DFT results

Task: estimate the r2SCAN+rVV10 result for the reaction HfCl4 → HfCl3* + Cl* (opening one of the surface's Si-O bonds) on α-cristobalite SiO2(101) with 4.9 Si-H per nm² (1.63 nm² cell) (remark: this method missed its lab check on barriers).
Answer: activation barrier (from the adsorbed state) 1.42 eV and transition-state energy (relative to the separated reactants) 1.04 eV

Q: What does RPBE//r2SCAN+rVV10 give for the etch step (*Si)SiBr3 + HBr(g) → *SiH + SiBr4(g) (HBr breaking the last Si-Si back bond; once the site has reacted with 2 HBr) on H/Si(100)-(2×1) with H-Si-Si-H dimers (1.18 nm² cell) (remark: r2SCAN+rVV10 missed its lab check on barriers; a lower path may exist)?
A: The activation barrier (from the adsorbed state) is 2.09 eV, the transition-state energy (relative to the separated reactants) is 2.17 eV and the overall barrier (largest rise from any state to a later one, desorption included) is 2.17 eV.